Computed values

PtGeS (No. 29) by r2SCAN => shear elastic modulus 86.4 GPa, Young modulus 217 GPa, Poisson's ratio 0.25, theoretical density 9.70 g/cm³, incompressibility K 147 GPa, universal elastic anisotropy index 0.30